DFT results

Q: What does scalar-relativistic CCSD(T) give for an isolated pair of neutral C and P atoms (lowest electronic state found, spin-unrestricted) (remark: unlike r2SCAN's)?
A: The excess of α over β electrons at an interatomic distance of 0.1 Å is 1.

Q: What does scalar-relativistic r2SCAN give for an isolated system of one neutral boron atom and one neutral lanthanum atom (lowest electronic state found, spin-unrestricted)?
A: The excess of α over β electrons at an interatomic distance of 2 Å is 2.

Task: estimate the scalar-relativistic MP2 result for an isolated system of one neutral potassium atom and one neutral scandium atom (lowest electronic state found, spin-unrestricted) (remark: unlike r2SCAN's).
Answer: excess of α over β electrons at an interatomic distance of 0.25 Å 0.00

Task: estimate the scalar-relativistic r2SCAN result for an isolated system of one neutral chromium atom and one neutral tellurium atom (lowest electronic state found, spin-unrestricted) (remark: spin-contaminated, so the true ground state's may differ).
Answer: excess of α over β electrons at an interatomic distance of 0.3 Å 0.00, excess of α over β electrons at an interatomic distance of 0.35 Å 0.00, excess of α over β electrons at an interatomic distance of 2 Å 4 and excess of α over β electrons at an interatomic distance of 2.2 Å 4

Q: What does scalar-relativistic r2SCAN give for an isolated pair of neutral Sb and W atoms (lowest electronic state found, spin-unrestricted)?
A: The excess of α over β electrons at an interatomic distance of 1.1 Å is 1, the excess of α over β electrons at an interatomic distance of 1.2 Å is 1, the excess of α over β electrons at an interatomic distance of 1.3 Å is 1, the excess of α over β electrons at an interatomic distance of 1.4 Å is 1, the excess of α over β electrons at an interatomic distance of 1.5 Å is 3 and the excess of α over β electrons at an interatomic distance of 1.6 Å is 3.

Task: estimate the scalar-relativistic Hartree-Fock result for an isolated system of one neutral scandium atom and one neutral zinc atom (lowest electronic state found, spin-unrestricted) (remark: unlike r2SCAN's).
Answer: excess of α over β electrons at an interatomic distance of 0.45 Å 1 and excess of α over β electrons at an interatomic distance of 2.6 Å 1

Q: What does scalar-relativistic r2SCAN give for an isolated system of one neutral chlorine atom and one neutral bismuth atom (lowest electronic state found, spin-unrestricted)?
A: The excess of α over β electrons at an interatomic distance of 0.3 Å is 0.00, the excess of α over β electrons at an interatomic distance of 0.35 Å is 0.00, the excess of α over β electrons at an interatomic distance of 0.4 Å is 0.00, the excess of α over β electrons at an interatomic distance of 0.45 Å is 0.00, the excess of α over β electrons at an interatomic distance of 0.5 Å is 4 and the excess of α over β electrons at an interatomic distance of 0.7 Å is 2.

Q: What does scalar-relativistic ωB97M-V give for an isolated pair of neutral H and Si atoms (lowest electronic state found, spin-unrestricted) (remark: unlike r2SCAN's)?
A: The excess of α over β electrons at an interatomic distance of 0.5 Å is 1.

Task: estimate the scalar-relativistic MP2 result for the Li–Li pair (neutral atoms, isolated) (lowest electronic state found, spin-unrestricted) (remark: less sure, as one determinant describes the pair poorly; unlike r2SCAN's).
Answer: excess of α over β electrons at an interatomic distance of 1.3 Å 0.00

Task: estimate the scalar-relativistic ωB97M-V result for an isolated system of one neutral iron atom and one neutral barium atom (lowest electronic state found, spin-unrestricted) (remark: unlike r2SCAN's).
Answer: excess of α over β electrons at an interatomic distance of 0.4 Å 2 and excess of α over β electrons at an interatomic distance of 0.5 Å 2

Q: What does scalar-relativistic r2SCAN give for the Kr–Kr pair (neutral atoms, isolated) (lowest electronic state found, spin-unrestricted)?
A: The excess of α over β electrons at an interatomic distance of 3.75 Å is 0.00.

Task: estimate the scalar-relativistic r2SCAN result for an isolated pair of neutral N and Ne atoms (lowest electronic state found, spin-unrestricted).
Answer: excess of α over β electrons at an interatomic distance of 0.07 Å 1, excess of α over β electrons at an interatomic distance of 0.1 Å 1, excess of α over β electrons at an interatomic distance of 0.125 Å 1, excess of α over β electrons at an interatomic distance of 0.15 Å 1, excess of α over β electrons at an interatomic distance of 0.2 Å 1 and excess of α over β electrons at an interatomic distance of 0.25 Å 3

Task: estimate the scalar-relativistic LDA result for an isolated system of one neutral arsenic atom and one neutral tantalum atom (lowest electronic state found, spin-unrestricted) (remark: unlike r2SCAN's).
Answer: excess of α over β electrons at an interatomic distance of 1.3 Å 2, excess of α over β electrons at an interatomic distance of 1.5 Å 0.00 and excess of α over β electrons at an interatomic distance of 2.2 Å 0.00

Task: estimate the scalar-relativistic r2SCAN result for an isolated pair of neutral Rb and Au atoms (lowest electronic state found, spin-unrestricted).
Answer: excess of α over β electrons at an interatomic distance of 0.35 Å 4, excess of α over β electrons at an interatomic distance of 0.4 Å 4, excess of α over β electrons at an interatomic distance of 0.5 Å 2, excess of α over β electrons at an interatomic distance of 0.6 Å 2, excess of α over β electrons at an interatomic distance of 0.7 Å 2 and excess of α over β electrons at an interatomic distance of 0.8 Å 0.00

Q: What does scalar-relativistic r2SCAN give for an isolated system of one neutral potassium atom and one neutral indium atom (lowest electronic state found, spin-unrestricted)?
A: The excess of α over β electrons at an interatomic distance of 0.6 Å is 2, the excess of α over β electrons at an interatomic distance of 0.7 Å is 2, the excess of α over β electrons at an interatomic distance of 0.8 Å is 2, the excess of α over β electrons at an interatomic distance of 0.9 Å is 2, the excess of α over β electrons at an interatomic distance of 1 Å is 2 and the excess of α over β electrons at an interatomic distance of 1.1 Å is 2.

Task: estimate the scalar-relativistic r2SCAN result for an isolated system of one neutral cadmium atom and one neutral platinum atom (lowest electronic state found, spin-unrestricted) (remark: spin-contaminated, so the true ground state's may differ).
Answer: excess of α over β electrons at an interatomic distance of 1.1 Å 0.00 and excess of α over β electrons at an interatomic distance of 2.4 Å 0.00

Q: What does scalar-relativistic MP2 give for an isolated system of one neutral selenium atom and one neutral molybdenum atom (lowest electronic state found, spin-unrestricted) (remark: unlike r2SCAN's)?
A: The excess of α over β electrons at an interatomic distance of 1.4 Å is 2, the excess of α over β electrons at an interatomic distance of 1.5 Å is 2, the excess of α over β electrons at an interatomic distance of 1.6 Å is 2 and the excess of α over β electrons at an interatomic distance of 1.8 Å is 2.

Q: What does scalar-relativistic r2SCAN give for an isolated system of one neutral silicon atom and one neutral gallium atom (lowest electronic state found, spin-unrestricted)?
A: The excess of α over β electrons at an interatomic distance of 0.2 Å is 1, the excess of α over β electrons at an interatomic distance of 0.25 Å is 1, the excess of α over β electrons at an interatomic distance of 0.3 Å is 1, the excess of α over β electrons at an interatomic distance of 0.35 Å is 1, the excess of α over β electrons at an interatomic distance of 0.4 Å is 1 and the excess of α over β electrons at an interatomic distance of 0.45 Å is 1.

Q: What does scalar-relativistic ωB97M-V give for an isolated system of one neutral fluorine atom and one neutral lead atom (lowest electronic state found, spin-unrestricted) (remark: unlike r2SCAN's)?
A: The excess of α over β electrons at an interatomic distance of 0.35 Å is 3 and the excess of α over β electrons at an interatomic distance of 0.9 Å is 1.

Q: What does scalar-relativistic PBE0 give for an isolated system of one neutral titanium atom and one neutral thallium atom (lowest electronic state found, spin-unrestricted) (remark: unlike r2SCAN's)?
A: The excess of α over β electrons at an interatomic distance of 1.8 Å is 5.

Task: estimate the scalar-relativistic r2SCAN result for an isolated system of one neutral scandium atom and one neutral technetium atom (lowest electronic state found, spin-unrestricted).
Answer: excess of α over β electrons at an interatomic distance of 1.2 Å 0.00, excess of α over β electrons at an interatomic distance of 1.3 Å 0.00, excess of α over β electrons at an interatomic distance of 1.4 Å 0.00, excess of α over β electrons at an interatomic distance of 1.5 Å 0.00, excess of α over β electrons at an interatomic distance of 1.6 Å 2 and excess of α over β electrons at an interatomic distance of 1.8 Å 2

Q: What does scalar-relativistic r2SCAN give for an isolated pair of neutral Rb and Nb atoms (lowest electronic state found, spin-unrestricted)?
A: The excess of α over β electrons at an interatomic distance of 0.3 Å is 2, the excess of α over β electrons at an interatomic distance of 0.35 Å is 0.00, the excess of α over β electrons at an interatomic distance of 0.4 Å is 0.00, the excess of α over β electrons at an interatomic distance of 0.45 Å is 0.00, the excess of α over β electrons at an interatomic distance of 0.5 Å is 2 and the excess of α over β electrons at an interatomic distance of 0.6 Å is 2.

Task: estimate the scalar-relativistic MP2 result for an isolated pair of neutral Sb and La atoms (lowest electronic state found, spin-unrestricted) (remark: unlike r2SCAN's).
Answer: excess of α over β electrons at an interatomic distance of 0.6 Å 0.00 and excess of α over β electrons at an interatomic distance of 0.8 Å 2

Q: What does scalar-relativistic r2SCAN give for an isolated system of one neutral helium atom and one neutral rhenium atom (lowest electronic state found, spin-unrestricted)?
A: The excess of α over β electrons at an interatomic distance of 2.4 Å is 5, the excess of α over β electrons at an interatomic distance of 2.6 Å is 5, the excess of α over β electrons at an interatomic distance of 2.8 Å is 5, the excess of α over β electrons at an interatomic distance of 3 Å is 5 and the excess of α over β electrons at an interatomic distance of 3.25 Å is 5.

Q: What does scalar-relativistic MP2 give for an isolated system of one neutral iron atom and one neutral platinum atom (lowest electronic state found, spin-unrestricted) (remark: unlike r2SCAN's)?
A: The excess of α over β electrons at an interatomic distance of 1.3 Å is 0.00, the excess of α over β electrons at an interatomic distance of 1.4 Å is 0.00 and the excess of α over β electrons at an interatomic distance of 1.5 Å is 2.

Q: What does scalar-relativistic MP2 give for an isolated system of one neutral rubidium atom and one neutral lanthanum atom (lowest electronic state found, spin-unrestricted) (remark: unlike r2SCAN's)?
A: The excess of α over β electrons at an interatomic distance of 0.6 Å is 2, the excess of α over β electrons at an interatomic distance of 1.2 Å is 0.00, the excess of α over β electrons at an interatomic distance of 1.3 Å is 0.00 and the excess of α over β electrons at an interatomic distance of 1.6 Å is 2.

Task: estimate the scalar-relativistic Hartree-Fock result for an isolated pair of neutral Fe and Te atoms (lowest electronic state found, spin-unrestricted) (remark: unlike r2SCAN's).
Answer: excess of α over β electrons at an interatomic distance of 1 Å 0.00, excess of α over β electrons at an interatomic distance of 1.2 Å 4 and excess of α over β electrons at an interatomic distance of 1.5 Å 4

Task: estimate the scalar-relativistic LDA result for an isolated system of one neutral calcium atom and one neutral molybdenum atom (lowest electronic state found, spin-unrestricted) (remark: unlike r2SCAN's).
Answer: excess of α over β electrons at an interatomic distance of 1.3 Å 2, excess of α over β electrons at an interatomic distance of 1.4 Å 2, excess of α over β electrons at an interatomic distance of 1.5 Å 2, excess of α over β electrons at an interatomic distance of 1.6 Å 2 and excess of α over β electrons at an interatomic distance of 1.8 Å 2

Task: estimate the scalar-relativistic r2SCAN result for an isolated pair of neutral Ti and Tc atoms (lowest electronic state found, spin-unrestricted).
Answer: excess of α over β electrons at an interatomic distance of 0.6 Å 1, excess of α over β electrons at an interatomic distance of 0.7 Å 1, excess of α over β electrons at an interatomic distance of 0.8 Å 1, excess of α over β electrons at an interatomic distance of 0.9 Å 1, excess of α over β electrons at an interatomic distance of 1 Å 1 and excess of α over β electrons at an interatomic distance of 1.1 Å 1

Task: estimate the scalar-relativistic r2SCAN result for an isolated system of one neutral rhodium atom and one neutral iridium atom (lowest electronic state found, spin-unrestricted) (remark: spin-contaminated, so the true ground state's may differ).
Answer: excess of α over β electrons at an interatomic distance of 0.45 Å 2 and excess of α over β electrons at an interatomic distance of 0.7 Å 2

Task: estimate the scalar-relativistic r2SCAN result for an isolated system of one neutral copper atom and one neutral silver atom (lowest electronic state found, spin-unrestricted).
Answer: excess of α over β electrons at an interatomic distance of 0.35 Å 2, excess of α over β electrons at an interatomic distance of 0.4 Å 2, excess of α over β electrons at an interatomic distance of 0.45 Å 2, excess of α over β electrons at an interatomic distance of 0.5 Å 0.00, excess of α over β electrons at an interatomic distance of 0.6 Å 0.00 and excess of α over β electrons at an interatomic distance of 0.7 Å 0.00

Q: What does scalar-relativistic ωB97M-V give for an isolated system of one neutral tantalum atom and one neutral platinum atom (lowest electronic state found, spin-unrestricted) (remark: unlike r2SCAN's)?
A: The excess of α over β electrons at an interatomic distance of 1.4 Å is 1.